Relaxed structures from a DFT study of these cases:
- a 2-atom Mg cluster on bare Si(100), with buckled dimers (p(2×2))
- a single Mg adatom on bare Si(100), with buckled dimers (p(2×2))
- a 3-atom Mg cluster on bare Si(100), with buckled dimers (p(2×2))
- a 4-atom Mg cluster on bare Si(100), with buckled dimers (p(2×2))
- a 5-atom Mg cluster on bare Si(100), with buckled dimers (p(2×2))
- a 6-atom Mg cluster on bare Si(100), with buckled dimers (p(2×2))

They can include metastable forms and reference structures, such as a clean host or a free molecule. Learned potentials proposed many of the starting structures, and made any amorphous part.

A slab (H16MgSi56), relaxed in r2SCAN+rVV10 with the first 32 atoms held:
73
Lattice="10.8715 0 0 0 10.8715 0 0 0 27.7" pbc="T T F"
H 0.814 0.798 2.007
H 6.227 0.815 2
H 1.92 1.904 2.007
H 7.338 1.927 2
H 3.515 3.532 2.007
H 8.969 3.509 2
H 4.622 4.638 2.007
H 10.08 4.621 2
H 6.25 6.233 2.007
H 0.791 6.251 2
H 7.356 7.34 2.007
H 1.903 7.362 2
H 3.533 8.945 2
H 8.951 8.968 2.007
H 4.644 10.056 2
H 10.057 10.074 2.007
Si 0 0 2.928
Si 5.436 0 2.928
Si 2.718 2.718 2.928
Si 8.154 2.718 2.928
Si 0 5.436 2.928
Si 5.436 5.436 2.928
Si 2.718 8.154 2.928
Si 8.154 8.154 2.928
Si 4.077 1.359 4.287
Si 9.513 1.359 4.287
Si 1.359 4.077 4.287
Si 6.795 4.077 4.287
Si 4.077 6.795 4.287
Si 9.513 6.795 4.287
Si 1.359 9.513 4.287
Si 6.795 9.513 4.287
Si 8.142 0.011 5.649
Si 5.478 2.683 5.648
Si 10.827 2.763 5.637
Si 2.707 5.448 5.649
Si 8.178 5.412 5.636
Si 0.035 8.112 5.648
Si 5.391 8.199 5.633
Si 2.723 10.867 5.644
Si 1.329 1.389 6.903
Si 4.085 4.052 6.922
Si 6.784 6.806 6.87
Si 9.537 9.505 6.922
Si 6.833 1.364 7.1
Si 9.501 4.089 7.104
Si 1.355 6.757 7.1
Si 4.058 9.532 7.084
Si 0.008 0.005 8.241
Si 2.714 2.71 8.241
Si 5.459 5.445 8.207
Si 8.145 8.13 8.208
Si 5.425 0.035 8.468
Si 8.195 2.715 8.537
Si 0.004 5.394 8.537
Si 2.683 8.165 8.468
Si 3.998 1.456 9.721
Si 4.174 6.773 9.679
Si 6.817 9.416 9.679
Si 1.262 9.592 9.721
Si 9.723 1.37 9.823
Si 1.349 3.867 9.823
Si 6.656 4.086 9.77
Si 9.504 6.934 9.77
Si 3.404 4.707 10.47
Si 8.883 10.186 10.47
Si 7.488 6.102 10.607
Si 2.31 0.409 11.005
Si 4.972 3.126 11.13
Si 5.81 7.78 11.086
Si 10.464 8.618 11.13
Si 0.545 2.174 11.348
Mg 4.02 9.57 11.961

A slab (H16MgSi56), relaxed in PBEsol with the first 32 atoms held:
73
Lattice="10.8715 0 0 0 10.8715 0 0 0 27.7" pbc="T T F"
H 0.814 0.798 2.007
H 6.227 0.815 2
H 1.92 1.904 2.007
H 7.338 1.927 2
H 3.515 3.532 2.007
H 8.969 3.509 2
H 4.622 4.638 2.007
H 10.08 4.621 2
H 6.25 6.233 2.007
H 0.791 6.251 2
H 7.356 7.34 2.007
H 1.903 7.362 2
H 3.533 8.945 2
H 8.951 8.968 2.007
H 4.644 10.056 2
H 10.057 10.074 2.007
Si 0 0 2.928
Si 5.436 0 2.928
Si 2.718 2.718 2.928
Si 8.154 2.718 2.928
Si 0 5.436 2.928
Si 5.436 5.436 2.928
Si 2.718 8.154 2.928
Si 8.154 8.154 2.928
Si 4.077 1.359 4.287
Si 9.513 1.359 4.287
Si 1.359 4.077 4.287
Si 6.795 4.077 4.287
Si 4.077 6.795 4.287
Si 9.513 6.795 4.287
Si 1.359 9.513 4.287
Si 6.795 9.513 4.287
Si 8.141 0.011 5.644
Si 5.48 2.681 5.646
Si 10.823 2.767 5.633
Si 2.707 5.449 5.644
Si 8.178 5.412 5.632
Si 0.037 8.11 5.646
Si 5.388 8.202 5.63
Si 2.722 10.868 5.641
Si 1.328 1.391 6.896
Si 4.087 4.055 6.915
Si 6.783 6.807 6.861
Si 9.535 9.503 6.915
Si 6.836 1.362 7.095
Si 9.497 4.092 7.097
Si 1.357 6.754 7.095
Si 4.056 9.534 7.077
Si 0.002 0.006 8.231
Si 2.712 2.716 8.231
Si 5.463 5.444 8.2
Si 8.145 8.127 8.2
Si 5.425 0.032 8.457
Si 8.199 2.713 8.525
Si 0.006 5.391 8.525
Si 2.687 8.165 8.457
Si 4.012 1.47 9.701
Si 4.181 6.78 9.665
Si 6.81 9.409 9.665
Si 1.249 9.578 9.701
Si 9.733 1.383 9.815
Si 1.336 3.857 9.814
Si 6.643 4.068 9.753
Si 9.522 6.947 9.753
Si 3.414 4.69 10.397
Si 8.9 10.175 10.397
Si 7.488 6.102 10.542
Si 2.291 0.427 10.945
Si 4.969 3.122 11.141
Si 5.825 7.765 11.079
Si 10.467 8.621 11.141
Si 0.55 2.168 11.351
Mg 4.012 9.578 11.863

A slab (H16MgSi56), relaxed in rev-vdW-DF2 with the first 32 atoms held:
73
Lattice="10.8715 0 0 0 10.8715 0 0 0 27.7" pbc="T T F"
H 0.814 0.798 2.007
H 6.227 0.815 2
H 1.92 1.904 2.007
H 7.338 1.927 2
H 3.515 3.532 2.007
H 8.969 3.509 2
H 4.622 4.638 2.007
H 10.08 4.621 2
H 6.25 6.233 2.007
H 0.791 6.251 2
H 7.356 7.34 2.007
H 1.903 7.362 2
H 3.533 8.945 2
H 8.951 8.968 2.007
H 4.644 10.056 2
H 10.057 10.074 2.007
Si 0 0 2.928
Si 5.436 0 2.928
Si 2.718 2.718 2.928
Si 8.154 2.718 2.928
Si 0 5.436 2.928
Si 5.436 5.436 2.928
Si 2.718 8.154 2.928
Si 8.154 8.154 2.928
Si 4.077 1.359 4.287
Si 9.513 1.359 4.287
Si 1.359 4.077 4.287
Si 6.795 4.077 4.287
Si 4.077 6.795 4.287
Si 9.513 6.795 4.287
Si 1.359 9.513 4.287
Si 6.795 9.513 4.287
Si 10.826 2.763 5.647
Si 8.177 5.413 5.646
Si 5.391 8.198 5.644
Si 8.142 0.011 5.658
Si 5.476 2.685 5.659
Si 2.708 5.447 5.658
Si 0.034 8.114 5.659
Si 2.722 10.867 5.654
Si 1.329 1.389 6.923
Si 4.083 4.053 6.944
Si 6.785 6.805 6.893
Si 9.537 9.507 6.945
Si 6.833 1.362 7.114
Si 9.499 4.091 7.12
Si 1.356 6.757 7.114
Si 4.058 9.532 7.101
Si 5.459 5.445 8.24
Si 8.145 8.131 8.24
Si 0.009 0.006 8.274
Si 2.712 2.709 8.273
Si 5.426 0.035 8.491
Si 2.683 8.164 8.491
Si 8.195 2.712 8.559
Si 0.006 5.395 8.56
Si 4.172 6.778 9.718
Si 6.812 9.418 9.718
Si 4.009 1.46 9.757
Si 6.65 4.074 9.805
Si 9.516 6.94 9.805
Si 1.259 9.581 9.757
Si 9.728 1.381 9.863
Si 1.338 3.862 9.863
Si 3.405 4.702 10.511
Si 8.888 10.185 10.511
Si 7.494 6.096 10.646
Si 2.313 0.406 11.03
Si 5.805 7.785 11.139
Si 4.983 3.11 11.211
Si 10.48 8.607 11.211
Si 0.533 2.185 11.433
Mg 4.01 9.58 12.085

A slab (H16MgSi56), relaxed in r2SCAN+rVV10 with the first 32 atoms held:
73
Lattice="10.8715 0 0 0 10.8715 0 0 0 27.7" pbc="T T F"
H 0.814 0.798 2.007
H 6.227 0.815 2
H 1.92 1.904 2.007
H 7.338 1.927 2
H 3.515 3.532 2.007
H 8.969 3.509 2
H 4.622 4.638 2.007
H 10.08 4.621 2
H 6.25 6.233 2.007
H 0.791 6.251 2
H 7.356 7.34 2.007
H 1.903 7.362 2
H 3.533 8.945 2
H 8.951 8.968 2.007
H 4.644 10.056 2
H 10.057 10.074 2.007
Si 0 0 2.928
Si 5.436 0 2.928
Si 2.718 2.718 2.928
Si 8.154 2.718 2.928
Si 0 5.436 2.928
Si 5.436 5.436 2.928
Si 2.718 8.154 2.928
Si 8.154 8.154 2.928
Si 4.077 1.359 4.287
Si 9.513 1.359 4.287
Si 1.359 4.077 4.287
Si 6.795 4.077 4.287
Si 4.077 6.795 4.287
Si 9.513 6.795 4.287
Si 1.359 9.513 4.287
Si 6.795 9.513 4.287
Si 8.134 0.017 5.65
Si 5.454 2.697 5.649
Si 10.844 2.748 5.637
Si 8.179 5.415 5.637
Si 5.397 8.186 5.638
Si 2.744 10.839 5.638
Si 2.694 5.467 5.652
Si 0.033 8.128 5.651
Si 1.362 1.356 6.886
Si 4.078 4.087 6.927
Si 6.785 6.803 6.886
Si 9.524 9.513 6.926
Si 6.774 1.339 7.088
Si 9.518 4.088 7.085
Si 1.383 6.819 7.116
Si 4.06 9.502 7.106
Si 2.698 2.72 8.212
Si 5.427 5.476 8.232
Si 8.154 8.134 8.21
Si 0.037 10.867 8.232
Si 8.138 2.707 8.451
Si 0.013 5.451 8.489
Si 5.41 10.854 8.513
Si 2.734 8.177 8.575
Si 9.63 1.347 9.695
Si 1.465 4.013 9.705
Si 6.774 4.195 9.696
Si 9.44 6.899 9.706
Si 3.928 1.395 9.762
Si 4.157 6.677 9.807
Si 6.829 9.375 9.756
Si 1.234 9.598 9.813
Si 4.703 3.46 10.485
Si 8.89 10.151 10.488
Si 2.074 0.609 10.999
Si 6.035 7.526 10.99
Si 0.391 2.381 11.054
Si 3.111 5.001 11.118
Si 7.796 5.837 11.053
Si 10.424 8.55 11.114
Mg 9.689 4.276 11.977

A slab (H16MgSi56), relaxed in PBEsol with the first 32 atoms held:
73
Lattice="10.8715 0 0 0 10.8715 0 0 0 27.7" pbc="T T F"
H 0.814 0.798 2.007
H 6.227 0.815 2
H 1.92 1.904 2.007
H 7.338 1.927 2
H 3.515 3.532 2.007
H 8.969 3.509 2
H 4.622 4.638 2.007
H 10.08 4.621 2
H 6.25 6.233 2.007
H 0.791 6.251 2
H 7.356 7.34 2.007
H 1.903 7.362 2
H 3.533 8.945 2
H 8.951 8.968 2.007
H 4.644 10.056 2
H 10.057 10.074 2.007
Si 0 0 2.928
Si 5.436 0 2.928
Si 2.718 2.718 2.928
Si 8.154 2.718 2.928
Si 0 5.436 2.928
Si 5.436 5.436 2.928
Si 2.718 8.154 2.928
Si 8.154 8.154 2.928
Si 4.077 1.359 4.287
Si 9.513 1.359 4.287
Si 1.359 4.077 4.287
Si 6.795 4.077 4.287
Si 4.077 6.795 4.287
Si 9.513 6.795 4.287
Si 1.359 9.513 4.287
Si 6.795 9.513 4.287
Si 8.133 0.019 5.645
Si 5.455 2.697 5.647
Si 10.844 2.75 5.633
Si 8.18 5.413 5.632
Si 2.692 5.468 5.648
Si 0.035 8.126 5.649
Si 5.395 8.188 5.632
Si 2.747 10.835 5.632
Si 1.365 1.353 6.875
Si 4.079 4.09 6.922
Si 6.787 6.805 6.874
Si 9.526 9.516 6.919
Si 6.772 1.335 7.08
Si 9.518 4.088 7.077
Si 1.384 6.816 7.111
Si 4.057 9.497 7.097
Si 2.7 2.716 8.2
Si 5.432 5.477 8.224
Si 8.154 8.138 8.197
Si 0.04 10.868 8.224
Si 8.14 2.705 8.435
Si 0.009 5.448 8.478
Si 5.409 10.845 8.495
Si 2.735 8.174 8.564
Si 9.629 1.349 9.678
Si 3.924 1.374 9.744
Si 1.461 4.008 9.685
Si 6.788 4.197 9.676
Si 9.449 6.908 9.685
Si 6.815 9.363 9.743
Si 4.148 6.669 9.796
Si 1.224 9.579 9.796
Si 4.697 3.461 10.409
Si 8.902 10.128 10.415
Si 2.073 0.588 10.977
Si 0.408 2.361 11.028
Si 7.806 5.843 11.025
Si 6.033 7.51 10.975
Si 3.108 4.985 11.096
Si 10.426 8.537 11.121
Mg 9.699 4.259 11.92

A slab (H16MgSi56), relaxed in rev-vdW-DF2 with the first 32 atoms held:
73
Lattice="10.8715 0 0 0 10.8715 0 0 0 27.7" pbc="T T F"
H 0.814 0.798 2.007
H 6.227 0.815 2
H 1.92 1.904 2.007
H 7.338 1.927 2
H 3.515 3.532 2.007
H 8.969 3.509 2
H 4.622 4.638 2.007
H 10.08 4.621 2
H 6.25 6.233 2.007
H 0.791 6.251 2
H 7.356 7.34 2.007
H 1.903 7.362 2
H 3.533 8.945 2
H 8.951 8.968 2.007
H 4.644 10.056 2
H 10.057 10.074 2.007
Si 0 0 2.928
Si 5.436 0 2.928
Si 2.718 2.718 2.928
Si 8.154 2.718 2.928
Si 0 5.436 2.928
Si 5.436 5.436 2.928
Si 2.718 8.154 2.928
Si 8.154 8.154 2.928
Si 4.077 1.359 4.287
Si 9.513 1.359 4.287
Si 1.359 4.077 4.287
Si 6.795 4.077 4.287
Si 4.077 6.795 4.287
Si 9.513 6.795 4.287
Si 1.359 9.513 4.287
Si 6.795 9.513 4.287
Si 10.845 2.748 5.647
Si 8.179 5.415 5.647
Si 5.397 8.186 5.647
Si 2.745 10.838 5.647
Si 8.135 0.016 5.658
Si 5.454 2.697 5.659
Si 2.695 5.466 5.661
Si 0.033 8.128 5.661
Si 1.364 1.354 6.905
Si 4.079 4.087 6.948
Si 6.787 6.804 6.905
Si 9.524 9.513 6.947
Si 6.773 1.335 7.102
Si 9.519 4.088 7.101
Si 1.383 6.815 7.131
Si 4.059 9.498 7.121
Si 2.695 2.721 8.242
Si 8.158 8.132 8.241
Si 5.431 5.476 8.262
Si 0.038 10.867 8.261
Si 8.138 2.703 8.471
Si 0.011 5.45 8.513
Si 5.412 10.848 8.534
Si 2.734 8.172 8.599
Si 9.623 1.345 9.729
Si 1.459 4.014 9.742
Si 6.781 4.189 9.729
Si 9.451 6.899 9.743
Si 3.926 1.381 9.798
Si 4.151 6.672 9.847
Si 6.818 9.364 9.797
Si 1.232 9.585 9.848
Si 4.704 3.454 10.525
Si 8.89 10.139 10.53
Si 2.087 0.582 11.067
Si 0.39 2.375 11.092
Si 7.815 5.824 11.093
Si 6.023 7.522 11.064
Si 3.096 5.003 11.182
Si 10.441 8.53 11.193
Mg 9.67 4.231 12.102

A slab (H16Mg2Si56, net moment 2 μB), relaxed in r2SCAN+rVV10 with the first 32 atoms held:
74
Lattice="10.8715 0 0 0 10.8715 0 0 0 27.7" pbc="T T F"
H 0.814 0.798 2.007
H 6.227 0.815 2
H 1.92 1.904 2.007
H 7.338 1.927 2
H 3.515 3.532 2.007
H 8.969 3.509 2
H 4.622 4.638 2.007
H 10.08 4.621 2
H 6.25 6.233 2.007
H 0.791 6.251 2
H 7.356 7.34 2.007
H 1.903 7.362 2
H 3.533 8.945 2
H 8.951 8.968 2.007
H 4.644 10.056 2
H 10.057 10.074 2.007
Si 0 0 2.928
Si 5.436 0 2.928
Si 2.718 2.718 2.928
Si 8.154 2.718 2.928
Si 0 5.436 2.928
Si 5.436 5.436 2.928
Si 2.718 8.154 2.928
Si 8.154 8.154 2.928
Si 4.077 1.359 4.287
Si 9.513 1.359 4.287
Si 1.359 4.077 4.287
Si 6.795 4.077 4.287
Si 4.077 6.795 4.287
Si 9.513 6.795 4.287
Si 1.359 9.513 4.287
Si 6.795 9.513 4.287
Si 8.142 0.029 5.641
Si 5.475 2.689 5.637
Si 10.841 2.741 5.646
Si 8.164 5.419 5.649
Si 2.706 5.453 5.645
Si 0.031 8.13 5.644
Si 5.401 8.177 5.642
Si 2.736 10.842 5.642
Si 1.349 1.343 6.915
Si 4.116 4.082 6.909
Si 6.769 6.796 6.925
Si 9.527 9.524 6.914
Si 6.809 1.363 7.087
Si 9.5 4.077 7.085
Si 1.368 6.792 7.082
Si 4.063 9.505 7.089
Si 2.736 2.711 8.175
Si 8.128 8.187 8.192
Si 10.866 0.011 8.28
Si 5.434 5.437 8.281
Si 8.146 2.727 8.512
Si 10.861 5.445 8.463
Si 2.723 8.137 8.51
Si 5.449 10.856 8.463
Si 1.468 3.996 9.629
Si 9.404 6.91 9.635
Si 4.061 1.451 9.696
Si 6.863 9.442 9.728
Si 9.582 1.31 9.772
Si 6.751 4.18 9.778
Si 4.126 6.696 9.783
Si 1.232 9.491 9.786
Si 2.048 0.665 10.524
Si 4.873 3.293 10.883
Si 5.99 7.606 10.881
Si 8.681 10.33 10.896
Si 0.461 2.313 11.004
Si 3.148 4.949 11.037
Si 7.708 5.949 11.016
Si 10.337 8.591 11.067
Mg 1.113 4.37 12.574
Mg 9.762 6.495 12.566

A slab (H16Mg2Si56), relaxed in r2SCAN+rVV10 with the first 32 atoms held:
74
Lattice="10.8715 0 0 0 10.8715 0 0 0 27.7" pbc="T T F"
H 0.814 0.798 2.007
H 6.227 0.815 2
H 1.92 1.904 2.007
H 7.338 1.927 2
H 3.515 3.532 2.007
H 8.969 3.509 2
H 4.622 4.638 2.007
H 10.08 4.621 2
H 6.25 6.233 2.007
H 0.791 6.251 2
H 7.356 7.34 2.007
H 1.903 7.362 2
H 3.533 8.945 2
H 8.951 8.968 2.007
H 4.644 10.056 2
H 10.057 10.074 2.007
Si 0 0 2.928
Si 5.436 0 2.928
Si 2.718 2.718 2.928
Si 8.154 2.718 2.928
Si 0 5.436 2.928
Si 5.436 5.436 2.928
Si 2.718 8.154 2.928
Si 8.154 8.154 2.928
Si 4.077 1.359 4.287
Si 9.513 1.359 4.287
Si 1.359 4.077 4.287
Si 6.795 4.077 4.287
Si 4.077 6.795 4.287
Si 9.513 6.795 4.287
Si 1.359 9.513 4.287
Si 6.795 9.513 4.287
Si 8.142 0.013 5.648
Si 5.471 2.676 5.647
Si 10.827 2.763 5.633
Si 2.705 5.448 5.648
Si 8.158 5.432 5.645
Si 0.042 8.12 5.647
Si 5.392 8.198 5.638
Si 2.742 10.848 5.637
Si 1.348 1.371 6.871
Si 4.101 4.07 6.919
Si 6.767 6.825 6.908
Si 9.52 9.489 6.92
Si 6.789 1.321 7.1
Si 9.494 4.096 7.083
Si 1.397 6.8 7.099
Si 4.065 9.525 7.105
Si 0.021 0.009 8.206
Si 2.71 2.698 8.206
Si 5.442 5.439 8.241
Si 8.153 8.149 8.244
Si 8.118 2.728 8.466
Si 10.862 5.472 8.466
Si 2.758 8.152 8.537
Si 5.438 10.831 8.538
Si 9.607 1.337 9.677
Si 1.38 3.982 9.676
Si 6.696 4.152 9.718
Si 9.44 6.894 9.721
Si 4.062 1.498 9.77
Si 4.285 6.805 9.823
Si 6.785 9.304 9.826
Si 1.218 9.526 9.771
Si 3.444 4.752 10.469
Si 8.839 10.144 10.471
Si 2.038 0.679 10.602
Si 7.754 5.838 10.986
Si 0.365 2.355 11.081
Si 5.027 3.182 11.132
Si 10.409 8.564 11.136
Si 5.993 7.595 11.335
Mg 9.413 4.108 12.081
Mg 8.888 3.821 15.111

A slab (H16Mg2Si56, net moment 2 μB), relaxed in PBEsol with the first 32 atoms held:
74
Lattice="10.8715 0 0 0 10.8715 0 0 0 27.7" pbc="T T F"
H 0.814 0.798 2.007
H 6.227 0.815 2
H 1.92 1.904 2.007
H 7.338 1.927 2
H 3.515 3.532 2.007
H 8.969 3.509 2
H 4.622 4.638 2.007
H 10.08 4.621 2
H 6.25 6.233 2.007
H 0.791 6.251 2
H 7.356 7.34 2.007
H 1.903 7.362 2
H 3.533 8.945 2
H 8.951 8.968 2.007
H 4.644 10.056 2
H 10.057 10.074 2.007
Si 0 0 2.928
Si 5.436 0 2.928
Si 2.718 2.718 2.928
Si 8.154 2.718 2.928
Si 0 5.436 2.928
Si 5.436 5.436 2.928
Si 2.718 8.154 2.928
Si 8.154 8.154 2.928
Si 4.077 1.359 4.287
Si 9.513 1.359 4.287
Si 1.359 4.077 4.287
Si 6.795 4.077 4.287
Si 4.077 6.795 4.287
Si 9.513 6.795 4.287
Si 1.359 9.513 4.287
Si 6.795 9.513 4.287
Si 8.141 0.029 5.634
Si 5.473 2.696 5.634
Si 10.844 2.737 5.643
Si 8.169 5.413 5.644
Si 2.703 5.457 5.639
Si 0.031 8.129 5.638
Si 5.406 8.171 5.641
Si 2.735 10.841 5.641
Si 1.353 1.347 6.917
Si 4.112 4.094 6.907
Si 6.781 6.791 6.924
Si 9.539 9.538 6.903
Si 6.813 1.369 7.069
Si 9.508 4.074 7.078
Si 1.361 6.787 7.071
Si 4.06 9.494 7.077
Si 2.744 2.715 8.172
Si 8.156 8.179 8.173
Si 0.006 0.007 8.285
Si 5.447 5.436 8.294
Si 5.439 10.867 8.419
Si 8.157 2.715 8.493
Si 0.002 5.433 8.46
Si 2.708 8.136 8.492
Si 1.477 3.994 9.631
Si 9.437 6.909 9.629
Si 4.066 1.446 9.668
Si 6.893 9.501 9.67
Si 9.6 1.324 9.763
Si 6.769 4.158 9.766
Si 4.037 6.648 9.787
Si 1.216 9.466 9.779
Si 2.022 0.671 10.43
Si 6.116 7.455 10.426
Si 4.873 3.29 10.837
Si 8.729 10.311 10.852
Si 0.478 2.313 11.002
Si 7.754 5.913 10.998
Si 3.145 4.894 11.086
Si 10.337 8.578 11.083
Mg 1.021 4.406 12.595
Mg 9.85 6.45 12.586

A slab (H16Mg2Si56, net moment 2 μB), relaxed in rev-vdW-DF2 with the first 32 atoms held:
74
Lattice="10.8715 0 0 0 10.8715 0 0 0 27.7" pbc="T T F"
H 0.814 0.798 2.007
H 6.227 0.815 2
H 1.92 1.904 2.007
H 7.338 1.927 2
H 3.515 3.532 2.007
H 8.969 3.509 2
H 4.622 4.638 2.007
H 10.08 4.621 2
H 6.25 6.233 2.007
H 0.791 6.251 2
H 7.356 7.34 2.007
H 1.903 7.362 2
H 3.533 8.945 2
H 8.951 8.968 2.007
H 4.644 10.056 2
H 10.057 10.074 2.007
Si 0 0 2.928
Si 5.436 0 2.928
Si 2.718 2.718 2.928
Si 8.154 2.718 2.928
Si 0 5.436 2.928
Si 5.436 5.436 2.928
Si 2.718 8.154 2.928
Si 8.154 8.154 2.928
Si 4.077 1.359 4.287
Si 9.513 1.359 4.287
Si 1.359 4.077 4.287
Si 6.795 4.077 4.287
Si 4.077 6.795 4.287
Si 9.513 6.795 4.287
Si 1.359 9.513 4.287
Si 6.795 9.513 4.287
Si 8.142 0.028 5.65
Si 5.476 2.688 5.646
Si 10.844 2.738 5.657
Si 8.163 5.421 5.661
Si 2.707 5.452 5.654
Si 0.031 8.13 5.654
Si 5.404 8.174 5.654
Si 2.737 10.841 5.652
Si 1.351 1.34 6.937
Si 4.115 4.08 6.928
Si 9.527 9.528 6.934
Si 6.771 6.797 6.955
Si 6.811 1.363 7.102
Si 9.502 4.076 7.1
Si 1.368 6.79 7.097
Si 4.064 9.504 7.105
Si 2.74 2.708 8.206
Si 8.136 8.189 8.23
Si 10.869 0.007 8.311
Si 5.436 5.429 8.315
Si 8.152 2.722 8.534
Si 10.865 5.441 8.488
Si 2.721 8.139 8.532
Si 5.448 10.858 8.484
Si 4.071 1.453 9.736
Si 1.466 3.993 9.666
Si 9.429 6.916 9.674
Si 9.586 1.31 9.807
Si 6.755 4.163 9.814
Si 4.105 6.685 9.818
Si 1.23 9.481 9.823
Si 6.875 9.47 9.769
Si 2.054 0.659 10.572
Si 6.014 7.585 10.848
Si 4.885 3.283 10.954
Si 7.723 5.943 11.037
Si 8.685 10.347 10.973
Si 0.461 2.321 11.057
Si 3.139 4.937 11.091
Si 10.345 8.584 11.135
Mg 1.087 4.392 12.679
Mg 9.778 6.47 12.667

A slab (H16Mg2Si56), relaxed in PBEsol with the first 32 atoms held:
74
Lattice="10.8715 0 0 0 10.8715 0 0 0 27.7" pbc="T T F"
H 0.814 0.798 2.007
H 6.227 0.815 2
H 1.92 1.904 2.007
H 7.338 1.927 2
H 3.515 3.532 2.007
H 8.969 3.509 2
H 4.622 4.638 2.007
H 10.08 4.621 2
H 6.25 6.233 2.007
H 0.791 6.251 2
H 7.356 7.34 2.007
H 1.903 7.362 2
H 3.533 8.945 2
H 8.951 8.968 2.007
H 4.644 10.056 2
H 10.057 10.074 2.007
Si 0 0 2.928
Si 5.436 0 2.928
Si 2.718 2.718 2.928
Si 8.154 2.718 2.928
Si 0 5.436 2.928
Si 5.436 5.436 2.928
Si 2.718 8.154 2.928
Si 8.154 8.154 2.928
Si 4.077 1.359 4.287
Si 9.513 1.359 4.287
Si 1.359 4.077 4.287
Si 6.795 4.077 4.287
Si 4.077 6.795 4.287
Si 9.513 6.795 4.287
Si 1.359 9.513 4.287
Si 6.795 9.513 4.287
Si 8.142 0.013 5.644
Si 5.475 2.673 5.646
Si 10.824 2.767 5.63
Si 2.705 5.447 5.643
Si 8.158 5.432 5.64
Si 0.045 8.116 5.646
Si 5.388 8.203 5.634
Si 2.74 10.85 5.632
Si 1.349 1.376 6.865
Si 4.1 4.067 6.913
Si 6.766 6.826 6.898
Si 9.524 9.492 6.914
Si 6.793 1.318 7.097
Si 9.492 4.1 7.077
Si 1.399 6.796 7.095
Si 4.059 9.529 7.096
Si 0.026 0.012 8.199
Si 2.712 2.697 8.204
Si 5.436 5.443 8.228
Si 8.154 8.15 8.232
Si 8.123 2.731 8.457
Si 10.863 5.466 8.459
Si 2.758 8.151 8.523
Si 5.436 10.831 8.524
Si 9.615 1.347 9.668
Si 1.371 3.971 9.673
Si 6.684 4.146 9.698
Si 9.458 6.908 9.706
Si 4.083 1.513 9.758
Si 4.291 6.817 9.809
Si 6.766 9.292 9.806
Si 1.205 9.51 9.751
Si 3.46 4.74 10.399
Si 8.844 10.125 10.38
Si 2.035 0.682 10.531
Si 7.728 5.872 10.926
Si 0.384 2.334 11.091
Si 5.034 3.188 11.143
Si 10.402 8.572 11.145
Si 5.986 7.6 11.34
Mg 9.31 4.067 11.965
Mg 9.182 2.53 14.598

A slab (H16Mg2Si56), relaxed in rev-vdW-DF2 with the first 32 atoms held:
74
Lattice="10.8715 0 0 0 10.8715 0 0 0 27.7" pbc="T T F"
H 0.814 0.798 2.007
H 6.227 0.815 2
H 1.92 1.904 2.007
H 7.338 1.927 2
H 3.515 3.532 2.007
H 8.969 3.509 2
H 4.622 4.638 2.007
H 10.08 4.621 2
H 6.25 6.233 2.007
H 0.791 6.251 2
H 7.356 7.34 2.007
H 1.903 7.362 2
H 3.533 8.945 2
H 8.951 8.968 2.007
H 4.644 10.056 2
H 10.057 10.074 2.007
Si 0 0 2.928
Si 5.436 0 2.928
Si 2.718 2.718 2.928
Si 8.154 2.718 2.928
Si 0 5.436 2.928
Si 5.436 5.436 2.928
Si 2.718 8.154 2.928
Si 8.154 8.154 2.928
Si 4.077 1.359 4.287
Si 9.513 1.359 4.287
Si 1.359 4.077 4.287
Si 6.795 4.077 4.287
Si 4.077 6.795 4.287
Si 9.513 6.795 4.287
Si 1.359 9.513 4.287
Si 6.795 9.513 4.287
Si 5.472 2.682 5.649
Si 10.835 2.754 5.649
Si 2.74 10.845 5.65
Si 8.15 0.012 5.658
Si 8.157 5.424 5.658
Si 2.697 5.463 5.652
Si 0.043 8.125 5.656
Si 5.393 8.183 5.656
Si 1.338 1.346 6.912
Si 4.1 4.09 6.914
Si 6.77 6.811 6.945
Si 9.537 9.496 6.943
Si 6.791 1.329 7.1
Si 9.516 4.108 7.1
Si 1.391 6.809 7.122
Si 4.044 9.499 7.121
Si 2.718 2.717 8.185
Si 8.155 8.153 8.244
Si 0.019 0.006 8.291
Si 5.419 5.429 8.295
Si 8.153 2.718 8.465
Si 10.856 5.509 8.512
Si 5.45 10.799 8.511
Si 2.717 8.155 8.604
Si 9.572 1.298 9.714
Si 4.016 1.435 9.693
Si 1.422 4.003 9.689
Si 6.739 4.138 9.72
Si 9.429 6.952 9.786
Si 6.878 9.355 9.783
Si 4.303 6.847 9.911
Si 1.131 9.463 9.911
Si 1.996 0.639 10.628
Si 3.439 4.802 10.626
Si 7.717 5.861 11.025
Si 8.588 10.449 11.021
Si 0.359 2.372 11.069
Si 5.075 3.068 11.072
Si 6.009 7.72 11.363
Si 10.296 8.59 11.365
Mg 6.783 1.204 12.059
Mg 9.536 4.254 12.062
